tetragonal ordered Mg₀.₄Zn₀.₆Te [I4̄m2] / MACE-MPA-0 (machine-learned potential) / E_form -0.64 eV per atom
orthorhombic potassium lithium bismuth arsenide K₂Li₄BiAs [Pmm2] / optB88-vdW / cell volume per atom 26.5 Å³/atom